DFT results

reaction Cu(iPr-amd)* → Cu* + iPr-amd* on Al-terminated θ-CuAl2(001) precovered with 5.5 C2H5 per nm², 1.83 nm² cell, iPr-amd: N,N'-diisopropylacetamidinate
functional: rev-vdW-DF2
remark: this method missed its lab check on clean surfaces' barriers; the surface itself rearranges; the layer rearranges into a higher form than its reference, and a lower one may exist
energy of the transition state relative to the gas-phase reactant: -1.07 eV
energy of the transition state less that on the clean surface, both relative to the gas: 2.62 eV

transfer of one hydrogen atom from CH3CH2OH* to the surface, leaving CH3CHOH*, on Rh(111) initially covered with 1.9 Cp rings/nm², slab area 1.57 × 10⁻¹⁴ cm² per cell
functional: optB88-vdW//rev-vdW-DF2
remark: the same calculation in rev-vdW-DF2 missed its lab check on clean surfaces' barriers
activation barrier from the adsorbed reactant: 0.72 eV
reverse activation barrier from the separately adsorbed products: 0.75 eV

wurtzite GaN (P6_3mc, No. 186), nearest-neighbor V_Ga–S_N pair, minimum-energy configuration at every charge state
functional: HSE06
remark: the spin is unsure; its two charges lie on unlike sites or axes; not checked against measurements
transition level above the valence band top at a hydrostatic volume change of -1.5% (+1/0): 1.133 eV
transition level above the valence band top at a hydrostatic volume change of +1.5% (+1/0): 1.172 eV
transition level above the valence band top at -2% biaxial strain in the (001) plane (+1/0): 0.913 eV
transition level above the valence band top at +2% biaxial strain in the (001) plane (+1/0): 1.274 eV
transition level above the valence band top at -1% strain under uniaxial stress along [100] in the most favourable orientation (+1/0): 1.043 eV
transition level above the valence band top at +1% strain under uniaxial stress along [100] in the most favourable orientation (+1/0): 1.143 eV

bare Ti(0001) surface, N atom (in H3N2; bonded to 2 H and N, and to Ti of the surface) of the adsorbed product of the step N2H4 → NHNH2* + H* (N2H4 dissociates at a bond to H), at a coverage of 0.84/nm²
functional: r2SCAN on r2SCAN+rVV10 geometries
remark: the product may have lower forms
Bader charge of N (ground state): -0.92 e
Bader charge of N (with the core hole, counting its charge): -1.09 e
adsorbate's gain of Bader electrons with the core hole (which overstates the charge transfer): 0.64

a-In–Ga–Zn–O with cation ratio In:Ga:Zn = 2:1:2, Zn atom (bonded to 4 O; to 5 O without the defect; 3.99 Å from the defect) at an O vacancy holding two H (charge 0; as two H on metals; the missing O was bonded to 2 In and 1 Zn; nearest metals Zn at 2.0 Å, In at 2.1 Å, Zn at 2.9 Å, In at 3.1 Å and Zn at 3.4 Å)
functional: r2SCAN
remark: such values missed their lab check; a learned potential made the glass; includes a lasting rearrangement of the glass
quadrupole coupling C_Q of ⁶⁷Zn: -25.2 MHz
field-gradient asymmetry η: 0.39

bilayer of α-In2Se3-type Al2Se3 (fourfold side up) on α-In2Se3-type Al2Se3 (fourfold side down) midway between AbBcA BaCcB and AbBcA CbAaC stacking, site letters run upward through the stack, cations lowercase and anions uppercase
functional: r2SCAN+rVV10
remark: not checked against measurements
energy relative to AbBcA BaCcB stacking: 13.83 meV per unit cell
interlayer spacing between the facing atomic planes: 3.446 Å

Ge dangling bond (backed by two Si and one Ge) with added OH near the interface of SiO2 on relaxed Si0.5Ge0.5(001), distance from interface 2 into the Si0.5Ge0.5: 0.5 Å
functional: HSE06
remark: one site in one model; one charge is only metastable; a lower structure may be missing; the passivant doesn't stay bonded at the defect; the defect moves or rebonds away from this site; its rebonding leaves an atom further out short of a bond; its depth differs with its charge; this method missed its lab check
transition level above valence band of Si0.5Ge0.5 (0/-1): 1.55 eV

monoclinic ZrO2, nearest-neighbor V_O–Sc_Zr pair, minimum-energy configuration at every charge state
functional: DD-r2SCAN
remark: not checked against measurements
lowest principal value of the elastic dipole (positive if it expands the crystal) (charge +1, Fermi level at the valence band top): -6.0 eV
middle principal value of the elastic dipole (positive if it expands the crystal) (charge +1, Fermi level at the valence band top): -0.9 eV
highest principal value of the elastic dipole (positive if it expands the crystal) (charge +1, Fermi level at the valence band top): 1.3 eV

Ir(acac)3 adsorbed on Ir(211) precovered with 2.2 B per nm², 1.82 nm² cell, acac: acetylacetonate
functional: rev-vdW-DF2
shortest bond from adsorbate C to surface Ir: 2.15 Å
shortest bond from adsorbate O to surface Ir: 2.09 Å
longest C-C bond length within the adsorbate: 1.50 Å
longest Ir-O bond length within the adsorbate: 2.03 Å
longest C-O bond length within the adsorbate: 1.41 Å

non-polar orthorhombic (Pbcn) HfO2 with Sr on 6.25% of the cation sites and Nb on 12.5% of the cation sites, stress-free, one quasi-random Hf26Nb4Sr2O64 cell
functional: HSE06 on r2SCAN+rVV10 geometries
remark: not checked against measurements
energy relative to the polar Pca21 phase: -25.7 meV per formula unit

α-quartz SiO2 (P3221), Al on Si's site next to Zr on Si's site, net spin 1 μB at charge 0 and 0 μB at charge -1
functional: HSE06
remark: the pair isn't bound at some charges; such energies were too low in their lab check
vertical emission energy if radiative (electron capture at charge 0): 4.65 eV
vertical photoionization energy (electron release from charge -1): 7.24 eV
vertical emission energy if radiative (hole capture at charge -1): 0.59 eV
vertical photoionization energy (hole release from charge 0): 3.17 eV

Ni at the Σ19 (331)[1-10] symmetric tilt grain boundary in fcc Cu, substituting for Cu, 3.59 solute atoms per nm²
functional: r2SCAN + Landauer transport
remark: this method missed its lab check on pure metals' clean boundaries; the solute hardly binds there; the solute's site lies off the boundary plane; may not be converged
specific resistance added to the clean boundary's: 0.029 fΩ m²
specific resistance: 0.284 fΩ m²
mean electron reflection probability: 24.7 %
Landauer conductance per area: 0.8703 ×10¹⁵ S/m²

tin adatom on free-standing single-layer 1T-PtSe2
functional: HSE06
remark: depends on the cell's size; not checked against measurements
binding energy of the free neutral atom to the sheet (positive if bound): 1.87 eV

near-interface carbon interstitial in Al2O3/4H-SiC(0001), 4H-SiC(0001)/a-Al2O3, Si face, interface 1, 1.1 Å into a-Al2O3, with 1 Al + 2 O nearest neighbours in charge state +2 and 3 Al + 1 O in charge state -2
functional: r2SCAN
remark: one site in one model; includes a wider rearrangement of the stack; the defect moves or rebonds away from this site; not converged with the cell's size; its depth differs with its charge; the same calculation in HSE06 missed its lab check
transition level above valence band of 4H-SiC (0/-2): 1.88 eV

second transition state for Si–N bond cleavage in Si(OH)3-N(CH3)SiH3 (SiCN cluster model) by HF in aqueous solution, 3 further explicit waters, etchant at 1 mol/L, associative path; at this point: Si-N breaks
functional: B3LYP-D4/C-PCM
Si-N distance (bond to the leaving group): 2.424 Å
magnitude of the imaginary frequency: 128 cm-1

indium zinc oxide (amorphous, 2 In per 1 Zn), O atom (bonded to 2 In and 1 Zn at 1.94 to 2.08 Å), pristine, quenched model 6
functional: HSE06 on r2SCAN geometries
remark: such values missed their lab check; a learned potential made the glass
quadrupole coupling C_Q of ¹⁷O: 5.19 MHz

clean Si(001)-(2×1) surface, band of the symmetric Ge-H stretch of GeH2 bonded to two Ge (one mode per cell) at the reacting site after the step Ge2H6(g) → Ge2H5* + H* (at the two atoms of one dimer (bare Si and bare Ge)), computational cell 2.4 nm² in area
functional: PBEsol
remark: not checked against measurements; the product may have lower forms; rough, from few k-points
infrared intensity (per cell, summed over both in-plane directions): 100 km/mol

a-In–Ga–Zn–O with cation ratio In:Ga:Zn = 3:2:1, O atom (neighbours In at 2.10 Å (which has 6 O), In at 2.18 Å (6 O), In at 2.19 Å (5 O), In at 2.64 Å (6 O)), quenched sample no. 8, free of defects, convolved with a 1 eV broadening function, energies calibrated on the observed peak of ZnO
functional: LAK with a full core hole on r2SCAN geometries
remark: not checked against measurements; a learned potential made the glass
peak cross-section of the O K-edge absorption (1st of 3 peaks): 1.05 Mb
peak cross-section of the O K-edge absorption (2nd of 3 peaks): 0.63 Mb
peak cross-section of the O K-edge absorption (3rd of 3 peaks): 0.63 Mb

zinc-blende GaP, Ga_i center, overall spin moment 1 μB when the defect charge is +2, 0 μB when it is +1, metastable arrangement when it is +1
functional: DD-r2SCAN
transition level above valence band (+2/+1): 0.65 eV
transition level below conduction band (+2/+1): 1.70 eV

hydrogen ingress at the stepped (10-15) face of ruthenium, weakest-bound adatom at 9.9 H/nm² coverage (10 per cell), other adatoms staying on the surface, most stable site within 2.15 Å of the surface → most stable site at 2.15–4.3 Å depth, tunneling neglected
functional: r2SCAN+rVV10 + harmonic transition-state theory on rescaled rev-vdW-DF2 geometries and vibrations
remark: not checked against measurements
log10 of the rate constant in s⁻¹ (200 °C): 5.0
log10 of the rate constant in s⁻¹ (300 °C): 6.4
log10 of the rate constant in s⁻¹ (400 °C): 7.4

beta-Ga2O3, nearest-neighbor Be_Ga–Al_Ga pair, charge 0, spin 1/2, on the Ga site with 4 O at a mean 1.84 Å and the Ga site with 6 O at a mean 2.00 Å, about C1 symmetry, nucleus: O with 1 Be at 1.60 Å and 2 Ga at 1.83 to 1.94 Å, 2.7 Å from the atom with the most spin, the lower in isotropic coupling's size of 2 such
functional: r2SCAN on HSE06 geometries
quadrupole coupling eQVzz/h of ¹⁷O: 5.15 MHz
net spin on the atom (in its Voronoi cell): 0.039 electrons

N on O's site near the interface of amorphous SiO2 on amorphous InGaZnO4, 6.3 Å into the amorphous InGaZnO4 from interface 2
functional: HISS
remark: one site in one model; shallow levels aren't counted; includes a wider rearrangement of the stack; a more oxidized form may be more stable; its depth differs with its charge
stable charge with the Fermi level at the VBM of amorphous InGaZnO4: 5 e
stable charge with the Fermi level at the CBM of amorphous InGaZnO4: -1 e

O vacancy with 2 Al occupying the place of 2 neighboring Hf in the interfacial region of amorphous HfO2 on amorphous InGaZnO4, depth in a-HfO2 = 5.7 Å, relative to interface 1
functional: TASK
remark: one site in one model; the glass itself may hold the carrier; the defect moves or rebonds away from this site; involves a charge at which the stack's own anions bond to each other; the same calculation in HSE06 missed its lab check
transition level above valence band of amorphous InGaZnO4 (+3/0): 0.67 eV

one W atom adsorbed on the Ta(110) slab with an applied equibiaxial tensile strain of 1.5%
functional: transition-state theory on PBEsol with r2SCAN+rVV10's prefactor
remark: not checked against measurements
rate per path of hopping in the easiest direction (25 °C): 0.0072 s⁻¹
rate per path of hopping in the easiest direction (100 °C): 5.9 s⁻¹
rate per path of hopping in the easiest direction (250 °C): 12000 s⁻¹
rate per path of hopping in the easiest direction (400 °C): 860000 s⁻¹

Zn2SnO4 (P4122) with a 3.12% Sb fraction on the Zn sublattice (7.7×10²⁰ cm⁻³), dopants: neutral and periodic, site neighbors: 4 O, lattice: undoped r2SCAN, site symmetry: 2, SOC: off
functional: LAK on r2SCAN geometries
remark: the same calculation in HSE06 missed its lab check
optical effective mass of the electrons: 0.441 m_e
unscreened plasma energy: 1.55 eV

rutile-type TiO2 with 1 substitutional In on the Ti sublattice and 1 interstitial Li per 16-formula-unit cell, relaxed to zero stress, lowest-energy configuration sampled, SG P1
functional: PBEsol
remark: not checked against measurements; the rutile cell can't hold a distortion that may lower it
lowest zone-center optical phonon (49-atom cell, no LO-TO splitting): 54 cm-1
highest zone-center optical phonon (49-atom cell, no LO-TO splitting): 801 cm-1

Mo(CH3C(CH2)(CH3)N)((CH3)3CN) adsorbed on Si-terminated Mo5Si3(110)
functional: rev-vdW-DF2
net Bader charge on the adsorbate: -2.02 e
work function change on adsorption (one adsorbate per 1.68 nm²): -0.91 eV
highest harmonic wavenumber of the adsorbate: 3023 cm-1

indium zinc oxide (amorphous, 1 In per 1 Zn), O atom (bonded to 2 In and 2 Zn; 3.31 Å from the defect) at an O vacancy holding one H (charge +1; as H on metal; the missing O was bonded to 1 In and 2 Zn; nearest metals Zn at 1.8 Å, In at 2.1 Å, Zn at 2.4 Å, Zn at 3.4 Å and Zn at 3.5 Å)
functional: LAK on r2SCAN geometries
remark: such values missed their lab check; a learned potential made the glass; the structure isn't a minimum in HSE06
quadrupole coupling C_Q of ¹⁷O: 1.61 MHz

rutile TiO2, Cu_Ti center, N↑ − N↓ equivalent to 2 μB at q = -1 and 1 μB at q = -2
functional: HISS
remark: depends on the cell's size; such values missed their lab check
relaxation energy (charge -1, from the geometry of charge -2): 0.95 eV
Huang Rhys factor (charge -1, from the geometry of charge -2): 19
effective phonon energy (charge -1, along the -1/-2 configuration coordinate): 42 meV
relaxation energy (charge -2, from the geometry of charge -1): 0.95 eV
Huang Rhys factor (charge -2, from the geometry of charge -1): 19
effective phonon energy (charge -2, along the -1/-2 configuration coordinate): 42 meV

Mo((CH3)3CN)2Cl2 adsorbed on Mo(110) precovered with 2.3 (CH3)3CN per nm², 1.75 nm² cell
functional: rev-vdW-DF2
remark: it may split as it lands
shortest bond from adsorbate Mo to surface Mo: 2.48 Å
shortest bond from adsorbate N to surface Mo: 2.01 Å
shortest bond from adsorbate Cl to surface Mo: 2.54 Å
longest C-C bond length within the adsorbate: 1.54 Å
Mo-N bond length within the adsorbate: 1.94 Å
C-N bond length within the adsorbate: 1.47 Å

clean aluminum (111) surface, ordered monolayer of the alcohol C12H26O (R-OH → RO* + ½ H2, R = dodecyl), 4.84 molecules/nm², 1 per cell
functional: rev-vdW-DF2
remark: not checked against measurements; a thicker slab binds a little more weakly
reaction energy per molecule (from the uncoated surface and the gas, negative if favourable): -1.97 eV
reaction energy per area (from the uncoated surface and the gas, negative if favourable): -9.5 eV/nm²

breaking of the Ta-O bond in a cluster model of Ta2O5, TaO(OH)2-OTaO(OH)2, on reaction with H3PO4 in the aqueous phase, explicit solvation by 6 further H2O, 1 mol dm⁻³ etchant, mechanism in which the metal first coordinates the new ligand
functional: ωB97M-V/SMD//B3LYP-D4
remark: this method missed its lab check; includes the metal's uptake of water; the metal may hold too few waters; forms with a further bridge, which can be much lower, were left out
Gibbs energy of the product complex relative to the separated reactants (25 °C): -106.6 kJ/mol